DFT results

r²SCAN gives a Zn atom (bonded to 4 O; 3.35 Å from the defect) at an O vacancy holding one H (charge +1; as H on metal; the missing O was bonded to 1 In, 1 Ga and 1 Zn; nearest metals Ga at 1.5 Å, Zn at 2.4 Å, In at 3.3 Å, Zn at 3.4 Å and Zn at 3.4 Å) in low-density non-crystalline InGaZnO<sub>4</sub> (mass density 5.24 g/cm³) (remark: not checked against measurements; a learned potential made the glass; without the cell's charged background, about 0.2 eV higher per unit of positive charge; with the core hole its sign may differ) a ΔE<sub>B</sub>(Zn 1s, initial state) with respect to the pristine-film Zn average of 0.34 eV and a Zn 1s BE shift (initial state only, same atom, defective minus pristine) of 0.28 eV.
transition-state theory on r²SCAN+rVV10 gives the reaction O-H* + Ru(tmm)(CO)3 → O-Ru(CO)3(tmm·H)* (Ru(tmm)(CO)3 = tricarbonyl(trimethylenemethane)ruthenium) at a full inhibitor layer of butanoic acid (bound by nPrCOOH + OH* → C4H7O2* + H2O; 0.7 per nm²) on methylated amorphous SiO2 (a model of SiOCH), with 2.8 Si-CH3 and 1.4 OH per nm² (1.45 nm² cell, gas at 10 Pa) (remark: not checked against measurements; one patch of a glass that a learned potential made; the product can fall back, so it assumes a further step that takes 1 s; the slab may have a lower form; with estimated vibrations) a log10 of the net turnover frequency in s⁻¹ at 150 °C, neglecting competing reactions of -27.9, a log10 of the net turnover frequency in s⁻¹ at 250 °C, neglecting competing reactions of -25.2 and a log10 of the net turnover frequency in s⁻¹ at 350 °C, neglecting competing reactions of -23.4.